{"compound": "α-cristobalite SiO2(101) with 4.9 single silanols per nm²", "system": "Hf atom (in C2H3Cl2HfO2; bonded to 2 O and 2 Cl, and to 2 O of the surface) of the adsorbed product of the step O-HfCl3* + AcOH → O-HfCl2(OAc)* + HCl (earlier: HfCl4 binds at O-H and loses Cl as HCl), coverage 0.61 per nm²", "method": "r²SCAN on r²SCAN+rVV10 geometries", "remark": "the product may have lower forms", "Bader charge of Hf (ground state) [e]": 2.56, "Bader charge of Hf (with the core hole, counting its charge) [e]": 2.64, "adsorbate's gain of Bader electrons with the core hole (which overstates the charge transfer)": 0.29}
{"compound": "monoclinic HfO2 (-111) surface after fluorination (18.3 × 10¹⁴ F atoms/cm²)", "system": "F atom (in a molecule with no bond to the surface; bonded to Cl; F-Cl 1.63 Å) of intact adsorbed ClF3, adsorbed at an areal density of 0.76/nm²", "method": "r²SCAN ΔSCF on r²SCAN+rVV10 geometries", "remark": "not checked against measurements; the surface is metastable, as it has a lower form; partly dissociated, with a bond stretched by over 18%; a bond of the surface opens; less sure, as electrons probably drifted into a level that the hole pulls down", "core-level F 1s binding-energy shift (relative to F bonded to Cl in gaseous ClF3, 1.71 Å from its heavy neighbour) [eV]": 1.52, "final-state (screening) part of the F 1s shift (relative to F bonded to Cl in gaseous ClF3, 1.71 Å from its heavy neighbour) [eV]": -1.60}
{"compound": "amorphous In-Ga-Zn-O (In:Ga:Zn = 1:3:6)", "system": "Zn atom (bonded to 4 O at 1.87 to 2.13 Å), defect-free, melt-quenched sample 7", "method": "HSE06 on r²SCAN geometries", "remark": "such values missed their lab check; a learned potential made the glass", "quadrupole coupling C_Q of ⁶⁷Zn [MHz]": -26.4}
{"compound": "β-gallium oxide", "system": "Ce(Ga), direction-averaged, octahedral Ga position, defect charge +1, N_defect = 1 x 10^20 cm^-3, carrier scattering of phonons omitted", "method": "PBEsol (partly with r²SCAN force constants) + T-matrix and Boltzmann transport", "remark": "the same calculation in r2SCAN missed its lab check on dopants that give free carriers; the defect's scattering is probably a little low", "lattice thermal conductivity at 300 K (free paths limited by boundaries to 20 nm) [W/(m K)]": 4.85, "lattice thermal conductivity at 300 K (free paths limited by boundaries to 100 nm) [W/(m K)]": 7.05, "lattice thermal conductivity at 300 K (free paths limited by boundaries to 1000 nm) [W/(m K)]": 9.84}
{"compound": "β-Si3N4", "space_group": "P63/m", "system": "Bi on Si's site, charge 0, spin 1/2, about Cs symmetry", "method": "r²SCAN on HSE06 geometries", "remark": "this charge is never the stable one", "net spin on all the Bi atoms [electrons]": 0.21, "net spin on all the N atoms [electrons]": 0.75, "net spin on all the Si atoms [electrons]": 0.04}
{"compound": "Ta4N5", "space_group": "I4/m", "system": "O trapped at a vacancy of Ta, O next to 3 Ta and 1 N, host N displaced off the lattice sites, including the vacancy's formation, O taken from O2 gas, removed Ta referred to the pure element", "method": "r²SCAN+rVV10 on rescaled r²SCAN geometries", "remark": "not checked against measurements", "solution energy (without zero-point energy) [eV]": 1.96, "solution energy (with zero-point energy from r2SCAN) [eV]": 1.99}
{"compound": "amorphous Si2N2O with one added Zn atom", "system": "total cell charge +1, mean over cells of the lowest-energy site", "method": "r2SCAN", "remark": "a learned potential made the glass; the guest binds to a flaw of the glass in some cells", "Bader charge of Zn [e]": 0.93, "net spin moment [μB]": 1}
{"compound": "gaseous BCl3(SMe2)", "system": "name: trichloro(dimethyl sulfide)boron", "method": "binary-encounter-Bethe (BEB) theory on G0W0 levels//ωB97X-D3(BJ)", "remark": "not checked against measurements", "electron-impact ionization rate coefficient (Maxwellian electrons, kT = 2 eV) [m³/s]": 4.8e-16, "electron-impact ionization rate coefficient (Maxwellian electrons, kT = 3 eV) [m³/s]": 4.3e-15, "electron-impact ionization rate coefficient (Maxwellian electrons, kT = 5 eV) [m³/s]": 3e-14, "electron-impact ionization rate coefficient (Maxwellian electrons, kT = 10 eV) [m³/s]": 1.6e-13}
{"compound": "rutile TiO2", "space_group": "P42/mnm", "system": "Ru on Ti's site, net spin 1 μB at charge -1 and 0 μB at charge -2", "method": "HISS", "remark": "depends on the cell's size; the host also self-traps holes; such values missed their lab check", "emission width at 0 K (hole capture at charge -2) [eV]": 0.52}
{"compound": "diamond cubic Si", "space_group": "Fd-3m", "system": "In on Si's site next to Te on Si's site, charge 0, spin 1/2, about C3v symmetry, nucleus: Si with 3 Si at 2.33 to 2.34 Å and 1 Te at 2.61 Å, with the most spin, mean of 3 alike", "method": "HSE06", "remark": "the cell is far too small for this state; the isotropic part lacks core polarization", "isotropic ²⁹Si hyperfine coupling a [MHz]": -12.0, "axial ²⁹Si hyperfine coupling b (A∥ = a + 2b) [MHz]": -8.56}
{"compound": "cubic yttrium oxide", "system": "Zr(Y)–V(O) center, most stable geometry for each charge state", "method": "DD-r²SCAN", "remark": "not checked against measurements", "relaxation volume (charge +1, Fermi level at the valence band top) [Å³]": -5.6, "relaxation volume (charge +1, Fermi level at the conduction band bottom) [Å³]": -1.0, "slope of the formation energy with tensile biaxial strain in the (001) plane (charge +1, Fermi level at the valence band top, minimum over orientations) [meV/%]": 51, "slope of the formation energy with tensile biaxial strain in the (001) plane (charge +1, Fermi level at the valence band top, maximum over orientations) [meV/%]": 60, "slope of the formation energy with tensile strain under uniaxial stress along [110] (charge +1, Fermi level at the valence band top, minimum over orientations) [meV/%]": 2, "slope of the formation energy with tensile strain under uniaxial stress along [110] (charge +1, Fermi level at the valence band top, maximum over orientations) [meV/%]": 39}
{"compound": "oxidation of the Si-H bond of Si(OH)3-H by H2O2 in aqueous HCl", "system": "microsolvated by 3 additional waters, 1 M etchant with its components preassociated, oxidation via a stepwise route", "method": "ωB97M-V/SMD//B3LYP-D4", "remark": "this method missed its lab check", "Gibbs energy of the reactant complex relative to the separated reactants (25 °C) [kJ/mol]": 16.9, "Gibbs energy of the first transition state relative to the separated reactants (Si-O forms and 2 H transfers, 25 °C) [kJ/mol]": 62.7, "Gibbs energy of the intermediate relative to the separated reactants (adduct, 25 °C) [kJ/mol]": 47.9, "Gibbs energy of the second transition state relative to the separated reactants (H-O forms, Si-H breaks, O-O breaks and 2 H transfers, 25 °C) [kJ/mol]": 111.8, "Gibbs energy of the product complex relative to the separated reactants (25 °C) [kJ/mol]": -445.0}